Simulation summary

According to the RPA on a reaction (on r2SCAN's orbitals), CoB (Pnma) (reaction: uptake_S) has an energy released on reaction with solid S (RPA) of 0.70 eV per S atom.

At the the RPA on a reaction (on r2SCAN's orbitals) level, Pd$_6$SnGeSb (P$\bar{6}$, #174) (reaction: uptake_S) shows an energy released on reaction with solid S (RPA) of 0.29 eV per S atom.

According to the RPA on a reaction (on r2SCAN's orbitals), the rhodium telluride Rh$_3$Te$_8$ (P2/m, #10) (reaction: uptake_S) has an energy released on reaction with solid S (RPA) of 0.10 eV per S atom.

According to the RPA on a reaction (on r2SCAN's orbitals), MnP-type nickel germanide (reaction: uptake_S) has an energy released on reaction with solid S (RPA) of 0.68 eV per S atom.